Formula, Space group, System, Theory, Remark, Result
"In_Zn-doped Zn₂SnO₄ (P₄₁₂₂) at 3.12% Zn-site occupancy, 7.7×10²⁰ cm⁻³", -, "neutral impurity under periodic boundary conditions, site surrounded by 6 O, site-symmetry group 2, cell held at the undoped r2SCAN lattice, without spin-orbit coupling", TASK on r²SCAN geometries, "the same calculation in HSE06 missed its lab check; another form is close in energy, and other methods may prefer it", calculated change in the band gap on doping (between the host-like band edges) -0.070 eV
gaseous Ti(CH2Ph)Cl3, -, name: (benzyl)trichlorotitanium, ωB97M-V without VV10//ωB97X-D3(BJ), not checked against measurements, mean static electronic polarizability 24.7 Å³
HfF4(100) with one added HfF4 unit, -, "reaction Hf(HCOO)2* + 2 F* → HfF2(HCOO)2(g) at the added Hf atom (originally bonded to 6 F), 1.52 nm² cell", ωB97M-V//r²SCAN+rVV10, not checked against measurements, desorption energy of the etch product 3.68 eV
the reaction CHOH* → CH* + OH* on Si-terminated HfSi(210) (axes b < c < a), -, -, harmonic transition-state theory on r²SCAN+rVV10//rev-vdW-DF2, the same calculation in rev-vdW-DF2 missed its lab check on barriers, "log10 of the forward rate constant in s⁻¹ (200 °C) 11.0; log10 of the forward rate constant in s⁻¹ (300 °C) 11.4; log10 of the forward rate constant in s⁻¹ (400 °C) 11.7; log10 of the backward rate constant in s⁻¹ (300 °C, per site at unit coverages) -2.9"
rutile SnO₂, "P4₂/mnm, #136", "Mg replacing Sn (MgSn), overall spin moment 2 μB when the defect charge is 0, 1 μB when it is -1", HISS, "such barriers missed their lab check, and real ones can be far lower", classical capture barrier from the configuration-coordinate curves (electron capture at charge 0) 0.16 eV; Marcus capture barrier (electron capture at charge 0) 0.17 eV; Marcus capture barrier (hole capture at charge -1) 0.01 eV
interstitial H near the SiO₂/Si(001) interface, -, "on the a-SiO₂ side, 0.4 Å from interface 1, bonds: 1 O at charge +1, 1 Si at charge -1", HSE06, one site in one model; this method missed its lab check; includes rebonding, mass-weighted displacement ΔQ between the charge states (+1/-1) 7.5 amu^½ Å
adsorbate-free Cu (111) facet, -, "surface Cu atom (bonded to 9 Cu, and to Al of the adsorbate; level with the adsorbate-free surface's top heavy atom; Cu-Cu 2.48 to 2.53 Å, Cu-adsorbate Al 2.52 Å; one of 2 alike) beside the adsorbed product of the step AlMe3 → AlMe2* + Me*, adsorbate coverage of 1.14 per nm²", PBEsol ΔSCF on r²SCAN+rVV10 geometries, "its lab check passed, but had no case like this; the product may have lower forms", "core-level Cu 2p3/2 binding energy (from the Fermi level, calibrated to one measured line) 932.88 eV; core-level Cu 2p3/2 binding-energy shift (relative to the substrate's own line) 0.06 eV"
molybdenum vacancy near the interface of amorphous SiO₂ on monolayer MoS₂, -, "3.1 Å into the monolayer MoS2 from interface 1, at a site bonded to 6 S, Fermi level at the VBM of monolayer MoS2, against bcc Mo", r²SCAN+rVV10, one site in one model; a broken-symmetry spin state; not checked against measurements, formation energy (charge 0) 7.49 eV
"amorphous Si₂N₂O surface bearing 1.7 NH₂ groups, 3.4 OH groups and 3.4 NH groups per square nanometer", -, "etch step (*NH)2(*O)Si(OH) + HF(g) + H2O(g) → (*NH)2SiF(OH) + *OH + H2O(g) (HF breaking the Si-O back bond, with H2O as the proton's relay), cleavage of the 1.66 Å bond of the Si initially coordinated by O at 1.62 and 1.66 Å and N at 1.70 and 1.73 Å, cell area 1.18 nm²", RPBE//r²SCAN+rVV10, "not checked against measurements; its edge-sharing tetrahedra may be unusually reactive; one patch of a glass that a learned potential made; one site of one small amorphous model; the surface is metastable, as it has a lower form", "reaction energy (from the separated reactants to the separated products) -0.54 eV; reaction energy (from the separated reactants to the adsorbed products, before desorption) -0.64 eV; desorption energy of the gaseous product 0.10 eV"
2H-MoTe₂ (P63/mmc) doped on the Te site to I/(I + Te) = 6.25% (1.6×10²¹ cm⁻³), -, "bulk, neutral dopants in a periodic supercell, pristine r2SCAN+rVV10 lattice constants, 3m site symmetry, SOC neglected", TASK on r²SCAN+rVV10 geometries, "not checked against measurements; another form is close in energy, and other methods may prefer it; its carriers are neither clearly free nor bound; the conduction band edge is ill-defined", shift on doping of the lowest level into which the conduction band edge splits -0.620 eV; spectral weight of the lowest level into which the conduction band edge splits 30 %; shift on doping of the second-lowest level into which the conduction band edge splits 0.090 eV; spectral weight of the second-lowest level into which the conduction band edge splits 47 %; shift on doping of the third-lowest level into which the conduction band edge splits 0.452 eV; spectral weight of the third-lowest level into which the conduction band edge splits 8 %
HfAl₂O₅ in the amorphous state, -, "reaction Hf-O + HCl → Hf-Cl + H-O of one molecule with one Hf-O bond, one typical site with d(Hf–O) = 2.11 Å, CN(attacked Hf) = 7 O, CN(leaving O) = 2 Al + 1 Hf, angles at O = 100° and 101° to this bond", PBE0-D3(BJ) on r²SCAN+rVV10 geometries, a learned potential made the glass; the molecule falls apart with no barrier; the attacked bond doesn't fully break, calculated gap of the cell at Γ (in the product) 6.26 eV
bare Co(0001), -, "surface Co atom (bonded to 9 Co, and to F of the adsorbate; 0.1 Å above the adsorbate-free surface's top heavy atom; one of 3 alike) beside adsorbed atomic F, coverage 1.19 per nm²", r²SCAN+rVV10, -, shortest bond length Co-Co 2.42 Å; longest bond length Co-Co 2.56 Å; bond length Co-F (to the adsorbate) 2.02 Å
near-interface V_O–H complex for SiO₂ on polar-face 4H-SiC, -, "d = 0.7 Å into a-SiO₂ from interface 2, 4H-SiC(0001̄) C face / a-SiO₂", HISS, one site in one model; the same calculation in HSE06 missed its lab check, transition level above valence band of 4H-SiC (+1/0) 1.73 eV; transition level above valence band of 4H-SiC (0/-1) 3.14 eV
2H-MoS2, P63/mmc, "N on S's site next to Ti on Mo's site, 2H polytype, at the measured lattice, charge -1, atom: Ti with 1 N at 1.97 Å and 5 S at 2.43 to 2.49 Å, part of the defect", HSE06 ΔSCF on r²SCAN geometries, "such values missed their lab check, which had only other elements", core-level Ti 2p binding-energy shift (relative to Ti on Mo's site at charge -2) 0.74 eV
Ni, "Fm3̄m, #225", "Ni-vacancy-assisted migration of Ni-site Au, path: the lowest for long-range travel", RPBE, this method missed its lab check, lowest principal value of the saddle's elastic dipole less the ground state's orientation average (positive if it expands the crystal) -1.6 eV; middle principal value of the saddle's elastic dipole less the ground state's orientation average (positive if it expands the crystal) 0.5 eV; highest principal value of the saddle's elastic dipole less the ground state's orientation average (positive if it expands the crystal) 7.6 eV
2H-WS₂, -, "complex formed by C replacing S and Mo replacing W (CS–MoW), 2H polytype, at the measured lattice, charge 0, Cs symmetry, local vibrational mode: the 3rd highest of 5, mainly a stretch of Mo-C", PBEsol, -, harmonic wavenumber 620 cm-1
adsorbate-free Ta (110) facet, -, "Hf atom (in Cl3Hf; bonded to 3 Cl, and to 3 Ta of the surface) of the adsorbed product of the step HfCl4 → HfCl3* + Cl*, adsorbate coverage of 0.81 per nm²", PBEsol ΔSCF on r²SCAN+rVV10 geometries, "its lab check passed, but had no case like this; its calibration, in a metal, may not carry over; the product may have lower forms; less sure for a transition metal in a compound", "core-level Hf 4f7/2 binding energy (from the Fermi level, calibrated to one measured line) 14.98 eV"
low quartz (SiO₂), -, "complex formed by Al replacing Si and Cu in an interstitial position (Al_Si–Cuᵢ), lowest-energy configuration for each charge state", r2SCAN, the supercell may bias an open shell's anisotropy; not checked against measurements, "lowest principal value of the elastic dipole (positive if it expands the crystal) (charge +1, Fermi level at the valence band top) -0.9 eV; middle principal value of the elastic dipole (positive if it expands the crystal) (charge +1, Fermi level at the valence band top) 2.8 eV; highest principal value of the elastic dipole (positive if it expands the crystal) (charge +1, Fermi level at the valence band top) 7.1 eV"
S-decorated bcc Mo Σ11(113)[11̄0] symmetric tilt GB, -, "interstitial segregant, 1.01 atoms/nm² of boundary", r2SCAN, -, "shortest S-Mo distance 2.36 Å; Bader charge of the S solute -1.29 e; expansion normal to the boundary, relative to the clean one 0.09 Å"
Ta5N6, P63/mcm, Ag on N's site, r2SCAN, -, Bader charge of Ag -0.04 e; magnetic moment of Ag 0 μB; relaxation volume 7.6 Å³; shortest Ag-N distance 2.30 Å; shortest Ag-Ta distance 2.64 Å
"HfO₂ (polar orthorhombic, No. 29) doped with Sr and Mo on 6.25% and 6.25% of the cation sites respectively", -, "no applied stress, Hf₂₈Sr₂Mo₂O₆₄ quasirandom supercell (one configuration), homogeneous reversal via polar-spacer layer interchange", PBEsol, not checked against measurements, "switching barrier 34.6 meV per formula unit; energy of the reversed state relative to the start, with the dopants left in place -6.0 meV per formula unit; spontaneous polarization (half the charge switched along c) 52.7 μC/cm²"
cluster of 6 tin atoms on a (0001)-oriented 4H-SiC substrate passivated with one H per uppermost Si atom, -, no chemical reaction with the support, HSE06+D3(BJ)//r²SCAN+rVV10, the same calculation in r2SCAN+rVV10 missed its lab check, energy of the heaped or upright form less the flat-lying form -1.29 eV
amorphous In-Ga-Zn oxide (In:Ga:Zn = 1:3:6), -, "O atom (of a hydroxyl; neighbours Ga at 1.96 Å (which has 5 O), Zn at 2.11 Å (5 O); H at 0.981 Å; 0.98 Å from the defect) at interstitial H (charge -1; as a hydroxyl; nearest metals Ga at 2.5 Å, Zn at 2.7 Å, Ga at 2.8 Å, Zn at 2.9 Å and In at 2.9 Å)", LAK on r²SCAN geometries, "such values missed their lab check; a learned potential made the glass; metals trap two of the electrons, and in HSE06 such forms are almost never as stable as charge +1; includes a lasting rearrangement of the glass", quadrupole coupling C_Q of ¹⁷O -5.00 MHz; field-gradient asymmetry η 0.56
monoclinic HfO₂, "P2₁/c, #14", "complex formed by Ca replacing Hf and W replacing Hf (CaHf–WHf), spin-1/2 center with charge +1 and roughly C1 symmetry", r²SCAN on HSE06 geometries, this charge is never the stable one, net spin on all the Ca atoms 0.00 electrons; net spin on all the Hf atoms -0.04 electrons; net spin on all the O atoms 1.04 electrons; net spin on all the W atoms 0.00 electrons
SiCl₄(ads) → SiCl₃(ads) + Cl(ads) on iPr-dad-precovered (0.6 nm⁻²) Co/Si-terminated CoSi(100), -, "1.56 nm² cell, iPr-dad: 1,4-diisopropyl-1,4-diazabutadiene", optB88-vdW//rev-vdW-DF2, the same calculation in rev-vdW-DF2 missed its lab check on clean surfaces' barriers; DFT didn't follow the whole path; the clean surface's cell may differ in width, "energy of the transition state less that on the clean surface, both relative to the gas -0.36 eV"
"tetragonal ZrO₂:La,V (P42/nmc, 3.12% La and 3.12% V relative to all cations)", -, "fully relaxed, single Zr₃₀LaVO₆₄ SQS", HSE06, not checked against measurements, shortest edge of the pseudocubic cell 5.092 Å; middle edge of the pseudocubic cell 5.098 Å; longest edge of the pseudocubic cell 5.224 Å
perovskite (SrZrO₃)_8 containing 1 Zr-site Nb and 1 O-site N, -, "most favorable arrangement found, cell and ions relaxed, space group P1, pseudo-cubic axes with a ≤ b ≤ c, monodomain fixed-strain response at 0 K", PBEsol, "not checked against measurements; the cell is polar, so this may be a frozen ferroelectric's response", "permittivity between fields of ±1 MV/cm (along a) 45.6; polarization induced by 1 MV/cm (along a, in the stiffer sense) 3.94 μC/cm²; energy density stored at 1 MV/cm (along a, in the stiffer sense) 1.95 J/cm³; polarization induced by 1 MV/cm (along a, in the softer sense) 3.96 μC/cm²; energy density stored at 1 MV/cm (along a, in the softer sense) 1.97 J/cm³"
adsorbate-free MgO(100), -, "ordered monolayer of the thiol C8H18S (R-SH → RS* + H*, R = octyl, H* on a surface anion)", BEEF-vdW on rev-vdW-DF2 geometries, "not checked against measurements; a small difference, which magnifies errors; at one density or more, protons moved, so the layer isn't quite the equation's product", "reaction energy per added molecule (on going from 3.25 to 3.79 per nm², negative if favourable) -1.0 eV; reaction energy per added molecule (on going from 3.79 to 4.55 per nm², negative if favourable) -0.7 eV"
Si2CN4, Aea2, Zr on Si's site, r²SCAN with HSE06 band edges, a further charge may be stable, highest stable charge 0.00 e
gas-phase dissociative electron attachment e⁻ + GeF(hmds) → Ge(hmds)⁻ + F, -, hmds: bis(trimethylsilyl)amido, r²SCAN-D4//ωB97X-D3(BJ), not checked against measurements, thermochemical threshold energy at 0 K 4.58 eV
amorphous indium gallium oxide with an atomic In:Ga ratio of 2:1, -, "O atom (of a hydroxyl; neighbours Ga at 2.09 Å (which has 6 O), In at 2.14 Å (4 O), In at 2.26 Å (6 O); H at 0.990 Å; 0.99 Å from the defect) at two interstitial H from a split H2 (charge 0; as one H on metal and a hydroxyl; the metals nearest to either H are In at 1.8 Å, Ga at 2.6 Å, In at 2.7 Å, In at 2.7 Å and In at 2.8 Å)", HSE06 ΔSCF on r²SCAN geometries, a learned potential made the glass, core-level O 1s binding-energy shift (relative to its element's mean in the defect-free film) 1.81 eV
zircon-type ZrSiO₄, -, "Cuᵢ migration, path: the lowest for long-range travel along one line, charge +2", r2SCAN, not checked against measurements, migration barrier 0.31 eV; migration volume (positive if pressure raises the barrier) 0.8 Å³